DFT results

* Ni7Zn in Fm-3m: DFT-PBEsol shear modulus G 96 GPa, elastic modulus 251 GPa
* Zr2TiBe3Si3 in P-62m: DFT-r2SCAN shear modulus G 117 GPa, elastic modulus 275 GPa
* pseudobrookite-type Ti3O5: DFT-r2SCAN shear modulus G 68 GPa, elastic modulus 183 GPa
* AgAlO2 in I-42d: DFT-r2SCAN shear modulus G 28 GPa, elastic modulus 79 GPa
* CdNiRhO4 in Imma: r2SCAN+U shear modulus G 40 GPa, elastic modulus 111 GPa
* CuFeO2 in Pc: r2SCAN+U shear modulus G 15 GPa, elastic modulus 38 GPa
* SrNi2O4 in P21/m: r2SCAN+U shear modulus G 60 GPa, elastic modulus 158 GPa
* Mn2FeWO6 in P1: r2SCAN+U shear modulus G 48 GPa, elastic modulus 129 GPa